Computed values

Crystal & Space group & Case & Functional & Remark & Result \\
\hline
Au$_{4}$Si & No. 121 & - & PBEsol & - & average DOS within approximately ±0.4 eV of the Fermi level 0.151 states/eV per atom \\
InAuCu2Sn8 & I4/mmm & - & PBEsol & - & average DOS within approximately ±0.4 eV of the Fermi level 0.439 states/eV per atom \\
In$_{2}$Bi$_{3}$SbTe$_{2}$ & No. 1 & - & LDA & - & average DOS within approximately ±0.4 eV of the Fermi level 0.340 states/eV per atom \\
Zr$_{3}$MoS$_{4}$Se$_{2}$Te$_{2}$ & No. 1 & - & rVV10 & doubtful: it relaxed to a cell whose proportions differ from the given one's by over 8% & average DOS within approximately ±0.4 eV of the Fermi level 0.495 states/eV per atom; spin polarization near E$_{F}$ 3.69 %; max. atomic spin moment m$_{s}$ 1.004 μ_B; ΔE$_{mix}$ vs. Cm Mo$_{2}$S$_{2}$SeTe and Cm Zr$_{2}$S$_{2}$SeTe 50.15 meV per atom \\
Ca3W2N6 & I4/mmm & - & MS1 & - & average DOS within approximately ±0.4 eV of the Fermi level 0.080 states/eV per atom \\
Ta$_{2}$Nb$_{4}$Mo$_{5}$W & No. 8 & - & HSEsol & - & average DOS within approximately ±0.4 eV of the Fermi level 0.596 states/eV per atom; ΔE$_{mix}$ vs. P2/m TaNb$_{2}$Mo$_{3}$ and P2/m TaNb$_{2}$W$_{3}$ -0.090 meV per atom \\
HfTa$_{4}$NbC$_{6}$ & No. 156 & - & PBEsol & - & average DOS within approximately ±0.4 eV of the Fermi level 0.300 states/eV per atom; Voigt–Reuss–Hill shear modulus 226.9 GPa; VRH-averaged elastic modulus E 551.8 GPa; c$_{11}$ 611.9 GPa; c$_{12}$ 159.6 GPa; c$_{13}$ 199.1 GPa \\
Ta$_{2}$NbV$_{3}$Mn$_{6}$ & No. 65 & +3% biaxial strain in the (010) plane & LDA & - & average DOS within approximately ±0.4 eV of the Fermi level 0.624 states/eV per atom \\
Hf$_{3}$Cu$_{2}$Ag & No. 35 & - & r²SCAN & - & average DOS within approximately ±0.4 eV of the Fermi level 0.498 states/eV per atom; maximum phonon frequency at Γ (simulation cell) 177.9 cm^-1; ΔE$_{mix}$ vs. P4/nmm HfCu and P4/nmm HfAg 21.47 meV per atom \\
Sn$_{2}$GePb$_{9}$ & No. 156 & - & LDA & - & average DOS within approximately ±0.4 eV of the Fermi level 0.258 states/eV per atom; Voigt–Reuss–Hill shear modulus 15.22 GPa; VRH-averaged elastic modulus E 40.28 GPa; c$_{11}$ 58.12 GPa; c$_{12}$ 28.02 GPa; c$_{13}$ 25.47 GPa \\
YLuAl2 & P4/mmm & - & r²SCAN & - & average DOS within approximately ±0.4 eV of the Fermi level 0.397 states/eV per atom; maximum phonon frequency at Γ (simulation cell) 298.9 cm^-1; ΔE$_{mix}$ vs. Pm$\bar{3}$m YAl and Pm$\bar{3}$m LuAl 9.316 meV per atom \\
CuHfO$_{3}$ & No. 161 & - & r²SCAN & - & average DOS within approximately ±0.4 eV of the Fermi level 0.332 states/eV per atom; spin polarization near E$_{F}$ -96.82 %; maximum phonon frequency at Γ (simulation cell) 735.8 cm^-1; max. atomic spin moment m$_{s}$ 0.656 μ_B \\
HfZr$_{5}$N$_{6}$ & No. 123 & - & OFR2 & - & average DOS within approximately ±0.4 eV of the Fermi level 0.319 states/eV per atom \\
CaZnF$_{5}$ & No. 15 & - & PBEsol & - & average DOS within approximately ±0.4 eV of the Fermi level 0.753 states/eV per atom; Voigt–Reuss–Hill shear modulus 23.92 GPa; VRH-averaged elastic modulus E 64.64 GPa; Poisson's ratio (Hill) 0.351; polycrystalline P-wave velocity 5.585 km s⁻¹; polycrystalline shear wave velocity 2.675 km s⁻¹ \\
TaIrPtAl & No. 160 & - & PBEsol & doubtful & average DOS within approximately ±0.4 eV of the Fermi level 0.841 states/eV per atom \\
Cd$_{2}$GeSn$_{3}$Se$_{6}$ & No. 12 & - & mTASK & - & average DOS within approximately ±0.4 eV of the Fermi level 0.102 states/eV per atom \\
NbVAu$_{2}$ & No. 123 & - & LDA & - & average DOS within approximately ±0.4 eV of the Fermi level 1.097 states/eV per atom \\
MoZr3STe7 & P3m1 & - & rVV10 & - & average DOS within approximately ±0.4 eV of the Fermi level 0.537 states/eV per atom; Voigt–Reuss–Hill shear modulus 19.62 GPa; VRH-averaged elastic modulus E 48.83 GPa; c$_{11}$ 78.44 GPa; c$_{12}$ 18.30 GPa; c$_{13}$ 17.48 GPa \\
Ti$_{3}$WN$_{2}$ & No. 74 & - & HSE06 & - & average DOS within approximately ±0.4 eV of the Fermi level 0.463 states/eV per atom \\
Hf$_{3}$SeS$_{2}$ & No. 63 & - & SOGGA11 & - & average DOS within approximately ±0.4 eV of the Fermi level 0.349 states/eV per atom; Voigt–Reuss–Hill shear modulus 82.37 GPa; VRH-averaged elastic modulus E 207.6 GPa; maximum phonon frequency at Γ (simulation cell) 306.8 cm^-1; ΔE$_{mix}$ vs. P63/mmc HfSe and P63/mmc HfS 17.73 meV per atom; Poisson's ratio (Hill) 0.260 \\
Y4GePTe2 & P2/m & - & HSE06 & - & average DOS within approximately ±0.4 eV of the Fermi level 0.246 states/eV per atom; Voigt–Reuss–Hill shear modulus 46.93 GPa; VRH-averaged elastic modulus E 115.4 GPa; maximum phonon frequency at Γ (simulation cell) 277.6 cm^-1; Poisson's ratio (Hill) 0.229; polycrystalline P-wave velocity 4.890 km s⁻¹ \\
Au$_{2}$Cu & No. 2 & - & PBEsol & - & average DOS within approximately ±0.4 eV of the Fermi level 0.285 states/eV per atom \\
CrNi4 & I4/m & - & LDA (VWN) & - & average DOS within approximately ±0.4 eV of the Fermi level 1.347 states/eV per atom \\
ordered Hf$_{0.5}$Zr$_{0.5}$Pb$_{2}$ & No. 2 & - & LDA & - & average DOS within approximately ±0.4 eV of the Fermi level 0.461 states/eV per atom \\
InBiSbTe & P-1 & - & LDA & - & average DOS within approximately ±0.4 eV of the Fermi level 0.355 states/eV per atom \\
ZrNbN$_{2}$ & No. 12 & - & HSE06 & - & average DOS within approximately ±0.4 eV of the Fermi level 0.361 states/eV per atom \\
Mg$_{3}$Hf$_{3}$NiPd$_{5}$ & No. 35 & - & r²SCAN & - & average DOS within approximately ±0.4 eV of the Fermi level 0.532 states/eV per atom \\
Cr3Si-type Mo$_{3}$Sn & - & - & HSE12s & - & average DOS within approximately ±0.4 eV of the Fermi level 0.444 states/eV per atom \\
Sr4NiPtZn2N2 & I4/mmm & - & AM05 & - & average DOS within approximately ±0.4 eV of the Fermi level 0.645 states/eV per atom; ΔE$_{mix}$ vs. P4/mmm Sr$_{2}$NiZnN and P4/mmm Sr$_{2}$PtZnN -8.509 meV per atom \\
Sn$_{5}$Ge$_{4}$C$_{3}$ & No. 156 & - & LDA & - & average DOS within approximately ±0.4 eV of the Fermi level 0.389 states/eV per atom \\
TiW2N3 & P63mc & - & TM & - & average DOS within approximately ±0.4 eV of the Fermi level 0.527 states/eV per atom \\
Ti$_{2}$NbCo$_{6}$Ga$_{3}$ & No. 71 & - & r2SCAN+rVV10 & - & average DOS within approximately ±0.4 eV of the Fermi level 0.386 states/eV per atom; spin polarization near E$_{F}$ 66.25 %; max. atomic spin moment m$_{s}$ 0.945 μ_B \\